Computed values

formula, symmetry, theory, conduction-band effective mass [m_0]
ScGaAl2N4, Cmmm, DFT (r2SCAN), 0.56
InGa2Sb2P, Cmc21, AK13, 0.07
NaAlS2, P-3m1, DFT (r2SCAN), 0.49
CaGa2O4, Fd-3m, DFT (r2SCAN), 0.32
CaHgSe2, R-3m, DFT (r2SCAN), 0.12
AgHSe, Aem2, mBEEF, 0.34
Al4S4IClBr2, P1, r2SCAN+D4, 0.57
NaLiTeO4, I-4, DFT (r2SCAN), 0.65
AlPS2Se2, C2, hybrid DFT (HSE06), 0.70
MgZn5Te6, P3m1, DFT (LDA), 0.10
Ca3GaAsO3, P63/mmc, M11-L, 0.30
GaVO4, Cmcm, DFT (LDA), 2.86